Cu₃NbO₆ (Ia3̄, cubic)
functional: r²SCAN
bulk modulus: 180 GPa

Rb₂Bi₆O₃S₆Cl₂ (001) (P1̄, triclinic)
functional: r²SCAN+rVV10
surface energy: 0.15 J/m²

Hf₁₁Ti₃₅VSi (Pm, monoclinic)
functional: GGA-PBEsol
energy of formation: 0.01 eV per atom

Hg3CdTe4 (P-43m)
functional: r²SCAN+rVV10
bulk modulus: 43 GPa

Li₂MnHfO₄ (I4̄m2, tetragonal)
functional: r²SCAN+U
energy of formation: -2.78 eV per atom

B1 strontia
functional: GGA-PBEsol
net moment: 0.00 μB per atom

ScHf₂Ge₃ (Pnma, orthorhombic)
functional: r²SCAN
shear modulus: 56 GPa
Young's modulus: 146 GPa

ScWB3 (Cmcm)
functional: r²SCAN
density: 8.74 g/cm³
energy above competing phases: 38 meV/atom
cohesive energy: 6.83 eV/atom
states at Fermi level: 0.16 per eV per atom